ScZrSi (100) surface (space group P4/nmm), thickness t = 8.0 Å; r2SCAN+rVV10; work function 3.49 eV
MgNi2O4 (space group C2/m), neutral nickel-site vacancy (site 2 of 3), 28-atom supercell; HISS; net spin moment of the cell 4 μB; largest spin moment on one atom 1.730 μB
ordered Hg0.75Zn0.25S (space group Cm); PBEsol; lowest optical phonon at the zone centre (negative if imaginary) 23.47 cm⁻¹
wolframite-type ferric vanadate (001) surface (space group P2/c), thickness t = 9.5 Å; r2SCAN (remark: not the ground state); magnetic moment 0.83 μB/atom
Ti6Pt7Al16 (space group Fm-3m), niobium substituting for titanium, sublattice concentration 1/6; rMS-RPBEl (remark: doubtful: it includes the strain energy of another functional's geometry); substitution energy 0.41 eV
ScZrNi4Al2 (space group P-6m2); HSE06 (remark: doubtful: it includes the strain energy of another functional's geometry); formation energy -0.65 eV/atom
GeAs2 (germanium diarsenide) (space group Pbam); r2SCAN+D3(BJ)-ATM; hole mass (harmonic mean over directions) 0.430 m_e
BaFeRhAs2 (100) surface (space group I-4m2), thickness t = 6.0 Å; HSE12; calculated band gap 0.00 eV
GaTaO4 (gallium tantalate) (space group Pbcn), (010)-oriented surface, thickness t = 5.8 Å; HISS; electron affinity 2.99 eV
LaZr7Si4 (space group C2), pair arrangement: intermediate; PBEsol; density of states within about 0.4 eV of the Fermi level 0.685 states/eV per atom; interaction energy of the pair (negative for attraction) -0.204 eV
MgSn2 (space group C2/m); MS0 (remark: doubtful: it includes the strain energy of another functional's geometry); formation energy -0.06 eV/atom
Mo2GaC MAX phase (space group P63/mmc), gold substituting for molybdenum, sublattice concentration 1/16; r2SCAN+SOC (remark: doubtful: it includes the strain energy of another functional's geometry); substitution energy 1.79 eV